First-principles data

Within vdW-DF3-opt2, WTiSc (Imma) (remark: doubtful: it includes the strain energy of another functional's geometry) is found to have an enthalpy of formation of 0.13 eV/atom.
Co2GaGe2 (P-3m1) was studied in TM, where its enthalpy of formation equals -0.30 eV/atom.
Within DFT (LDA), Mg2SrBa (P4/mmm) is found to have an enthalpy of formation of -0.07 eV/atom.
Within PBEsol+D3, Li4Br2IClF4 (Amm2) (remark: doubtful: it includes the strain energy of another functional's geometry) is found to have an enthalpy of formation of -1.91 eV/atom.
Within RPA@r2SCAN, NiTiZr2 (P4mm) (remark: doubtful: it includes the strain energy of another functional's geometry) is found to have an enthalpy of formation of -0.15 eV/atom.
Within DFT-r2SCAN, Hg5Mg2S7 (R3m) is found to have an enthalpy of formation of -0.63 eV/atom.
Within DFT-PBEsol, Au9CdIn2 (P-3m1) is found to have an enthalpy of formation of -0.13 eV/atom.
ZrHfS2Te2 (Cm) was studied in DFT (LDA) (remark: doubtful: it includes the strain energy of another functional's geometry), where its enthalpy of formation equals -1.25 eV/atom.
MoYB4 (P6/mmm) was studied in DFT (LDA), where its enthalpy of formation equals -0.60 eV/atom.
MgB2SiN4 (I-42m) was studied in DFT-PBEsol, where its enthalpy of formation equals -0.88 eV/atom.
Within DFT-r2SCAN, Pb5SSe4 (C2/m) is found to have an enthalpy of formation of -0.68 eV/atom.
Within DFT (LDA), InTlSr2Br6 (R3) (remark: doubtful: it includes the strain energy of another functional's geometry) is found to have an enthalpy of formation of -1.76 eV/atom.
HfTi2S2Se4 (P3m1) was studied in DFT-HSE06 (remark: doubtful: it includes the strain energy of another functional's geometry), where its enthalpy of formation equals -1.42 eV/atom.
Ag2MgBa (R-3m) was studied in DFT-r2SCAN, where its enthalpy of formation equals -0.24 eV/atom.
Mo3Si4 (I4/mmm) was studied in DFT-PBEsol, where its enthalpy of formation equals -0.53 eV/atom.
VTi2C3 (Immm) was studied in DFT-PBEsol, where its enthalpy of formation equals -0.80 eV/atom.
Within rev-vdW-DF2, GaCu2Zr (Fm-3m) is found to have an enthalpy of formation of -0.31 eV/atom.
Within DFT-r2SCAN, LiTaPtHg (F-43m) is found to have an enthalpy of formation of -0.25 eV/atom.
BiIn2SbSe4 (P2/m) was studied in WC (remark: doubtful: it includes the strain energy of another functional's geometry), where its enthalpy of formation equals -0.34 eV/atom.
Within MS0, Ti2YN3 (I4/mmm) is found to have an enthalpy of formation of -1.62 eV/atom.
Within DFT-PBEsol, Ti2PtAgAl2 (P-6m2) is found to have an enthalpy of formation of -0.56 eV/atom.
Zn2SeTe (I-42d) was studied in revTPSS (remark: doubtful: it includes the strain energy of another functional's geometry), where its enthalpy of formation equals -0.49 eV/atom.
LaMgAuAg (R3m) was studied in MACE-MPA-0 (machine-learned potential), where its enthalpy of formation equals -0.54 eV/atom.
Within SCAN, VTa3Hf2C6 (P-3m1) (remark: doubtful: it includes the strain energy of another functional's geometry) is found to have an enthalpy of formation of -0.78 eV/atom.